{"formula": "zinc blende GaN with Mg on 25% of the cation sites and Zr on 25% of the cation sites", "case": "stress-free, one quasi-random Ga24Mg12Zr12N48 cell", "xc": "HSE06 on r²SCAN+rVV10 geometries", "remark": "this method missed its lab check", "theoretical band gap (counting any defect levels) [eV]": 2.64}
{"formula": "La,Ce-codoped m-Hf0.5Zr0.5O2 (P21/c), 6.25% La and 3.12% Ce per cation site, compensating V_O on 1.56% of O sites", "case": "no applied stress, one SQS realization with cell contents Zr15Hf14La2CeO63", "xc": "hybrid DFT (HSE06)", "remark": "not checked against measurements", "theoretical band gap (counting any defect levels) [eV]": 3.76}
{"formula": "wz-AlN:Mg,Ta with 16.7% Mg and 8.33% Ta as percentages of all cation sites", "case": "(0001) thin film, +1% epitaxial strain, one Al36Mg8Ta4N48 SQS supercell, lowest unconstrained path found for ferroelectric switching of 48 f.u.", "xc": "HSE06 on r²SCAN+rVV10 geometries", "theoretical band gap (at the transition state) [eV]": 3.06}
{"formula": "wurtzite GaN with In on 16.7% of the cation sites", "case": "(0001) film at -1% biaxial strain, one quasi-random Ga40In8N48 cell", "xc": "HSE06 on r²SCAN+rVV10 geometries", "remark": "this method missed its lab check", "theoretical band gap (counting any defect levels) [eV]": 2.66}
{"formula": "polar orthorhombic (Pca2_1) Hf0.5Zr0.5O2, La on 12.5% of cation sites, Ge on 6.25% of cation sites, compensating O vacancies on 3.12% of O sites", "case": "stress-free, single Hf13Zr13La4Ge2O62 special quasirandom structure, lowest-barrier path found without constraints for polarization reversal in 32 formula units", "xc": "HSE06 on r²SCAN+rVV10 geometries", "theoretical band gap (at the transition state) [eV]": 5.07}
{"formula": "α-PbO2 form of TiO2 co-doped on the Ti sublattice with 2 Al and 2 Sb per 8 formula units", "case": "most stable ordering identified (C2/c), optimized at zero stress", "xc": "HSE06 on r²SCAN+rVV10 geometries", "remark": "not checked against measurements; the α-PbO2-type cell's phonons weren't tested", "theoretical band gap [eV]": 4.18}
{"formula": "layered hexagonal GaN co-doped with 4.17 cat% Ca and 2.08 cat% Nb, held flat", "case": "no applied stress, one SQS realization with cell contents Ga45Ca2NbN48", "xc": "r²SCAN+rVV10", "remark": "the same calculation in HSE06 missed its lab check", "theoretical band gap (counting any defect levels) [eV]": 1.81}
{"formula": "wurtzite AlN doped with 8.33% In on the cation sites, with the dopants aligned in continuous columns along the c axis", "case": "no external stress, supercell composition Al44In4N48", "xc": "HSE06 on r²SCAN+rVV10 geometries", "remark": "this method missed its lab check", "theoretical band gap (counting any defect levels) [eV]": 4.89}
{"formula": "wurtzite ZnO with uncompensated vacancies on 2.08% of the O sites", "case": "stress-free, Zn48O47 cell", "xc": "DFT (r2SCAN)", "remark": "the same calculation in HSE06 missed its lab check", "theoretical band gap (counting any defect levels) [eV]": 1.60}
{"formula": "Be-doped wurtzite Al0.67Sc0.33N with 6.25% cation substitution and compensating N vacancies on 2.08% of N sites", "case": "zero stress, one Al29Sc16Be3N47 SQS supercell, coherent switching path through the planar layered-hexagonal structure", "xc": "HSE06 on r²SCAN+rVV10 geometries", "theoretical band gap (at the transition state) [eV]": 1.62}
{"formula": "polar orthorhombic (Pca21) Hf0.5Zr0.5O2 with S on 3.12% of the anion sites", "case": "σ = 0, Hf16Zr16O62S2 SQS (one configuration), homogeneous P reversal through P4_2/nmc", "xc": "HSE06 on r²SCAN+rVV10 geometries", "remark": "the tetragonal structure is distorted", "theoretical band gap (at the transition state) [eV]": 4.07}
{"formula": "rock-salt AlN with 12.5% of the cations replaced by Zn and 4.17% of the N atoms removed for charge neutrality", "case": "no applied stress, one SQS realization with cell contents Al42Zn6N46", "xc": "HSE06 on r²SCAN+rVV10 geometries", "remark": "this method missed its lab check", "theoretical band gap (counting any defect levels) [eV]": 1.58}
{"formula": "bilayer of WSSe (Se-W-S from the bottom) on WSSe (S-W-Se from the bottom) in AbA BaB stacking", "case": "bottom-up stacking notation, uppercase anions", "xc": "rev-vdW-DF2", "remark": "not checked against measurements", "theoretical band gap [eV]": 1.39}
{"formula": "(100) 180° DW in polar Pca21-phase HfO2", "case": "with the tetragonal pattern reversed and the polar layers in register", "xc": "r²SCAN+rVV10", "remark": "not checked against measurements", "theoretical band gap (of a single domain, on the supercell's k-mesh) [eV]": 4.98, "theoretical band gap (with the walls, on the supercell's k-mesh) [eV]": 4.72, "valence band edge relative to a single domain's [eV]": 0.21, "conduction band edge relative to a single domain's [eV]": -0.05}
{"formula": "Zn-substituted polar orthorhombic ZrO2 with Zn on 3.12% of cation sites and 1.56% of the O sites vacant to compensate it", "case": "(001) film, -2% epitaxial strain, one Zr31ZnO63 SQS supercell", "xc": "HSE06 on r²SCAN+rVV10 geometries", "remark": "not checked against measurements", "theoretical band gap (counting any defect levels) [eV]": 5.09}
{"formula": "polar orthorhombic (Pca21) HfO2 with Si on 6.25% of the cation sites", "case": "(111) film at +2% biaxial strain, one quasi-random Hf30Si2O64 cell, uniform polarization reversal with the polar and spacer layers swapping roles", "xc": "HSE06 on r²SCAN+rVV10 geometries", "remark": "the polar phase is strongly distorted; another path to the same state is lower", "theoretical band gap (at the transition state) [eV]": 6.44}